Within DFT-r2SCAN, Vac_Pt[0] (site 2 of 4) in SnPt9Mn2 in P4/mmm (24 atoms per supercell, pure elements as reference) is found to have an E_f of 1.5 eV.
Within MS1, Vac_Ta[0] in TaTi3C in C2/m (30 atoms per supercell, pure elements as reference) (remark: doubtful: it includes the strain energy of another functional's geometry) is found to have an E_f of 2.4 eV.
Within DFT-HSE06, Vac_Ge[0] (4-fold site) in NbNiGe2 in P4/nmm (32 atoms per supercell, pure elements as reference) (remark: doubtful: it includes the strain energy of another functional's geometry) is found to have an E_f of 3.3 eV.
Within MACE-MPA-0 (machine-learned potential), Mn_Ti[0] in Al2Rh2FeMnTi2 in P-4m2 (32 atoms per supercell, pure elements as reference) is found to have an E_f of 1.3 eV.
Within MS-B86bl, F_i[0] in ordered InAs0.75Sb0.25 in Pmm2 (32 atoms per supercell, pure elements as reference) (remark: doubtful: it includes the strain energy of another functional's geometry) is found to have an E_f of -2.0 eV.
Within DFT-r2SCAN, a neutral Hf vacancy in HfZr5N3 in Cmmm (36-atom cell, from the pure elements) is found to have an E_f of 4.1 eV.
Within DFT-PBEsol, a neutral P vacancy (site 4 of 8) in InGa6AlP8 in P1 (32-atom cell, from the pure elements) is found to have an E_f of 2.2 eV.
Within DFT (LDA), Vac_F[0] (site 1 of 2) in Cs5F4Cl in C2/m (30 atoms per supercell, pure elements as reference) (remark: doubtful: it includes the strain energy of another functional's geometry) is found to have an E_f of 6.1 eV.
Pt_Au[0] in AuPt6Rh in P4/mmm (32 atoms per supercell, pure elements as reference) was studied in r2SCAN-L (remark: doubtful: it includes the strain energy of another functional's geometry), where its E_f equals -0.3 eV.
Within DFT-HSE06, Vac_Br[0] (site 2 of 2) in manganese(II) bromide in P6_3mc (24-atom simulation cell, Br-rich chemical potentials) (remark: doubtful: it includes the strain energy of another functional's geometry) is found to have an E_f of 3.7 eV.
A neutral Ga-on-Sb antisite (site 1 of 7) in Ga5Al2Sb7 in R3m (42-atom cell, from the pure elements) was studied in DFT-r2SCAN (remark: doubtful), where its E_f equals 1.3 eV.
A neutral P interstitial in Ti5P3 in P63/mcm (32-atom cell, P-rich) was studied in DFT-PBEsol, where its E_f equals -1.7 eV.
Within r2SCAN+SOC, Vac_In[0] in InPt3 in P6_3/mmc (24-atom simulation cell, In-rich chemical potentials) (remark: doubtful: it includes the strain energy of another functional's geometry) is found to have an E_f of 3.2 eV.
Within r2SCAN+SOC, a neutral Zr vacancy in ZrRh2Cu in P4/mmm (32-atom cell, from the pure elements) (remark: doubtful: it includes the strain energy of another functional's geometry) is found to have an E_f of 5.3 eV.
Within r2SCAN+rVV10, P_i[0] in Al2InN2P in Cm (36 atoms per supercell, pure elements as reference) is found to have an E_f of 3.8 eV.
A neutral Sb interstitial in Y5ScSb6 in C2/m (36-atom cell, from the pure elements) was studied in DFT-r2SCAN, where its E_f equals 3.7 eV.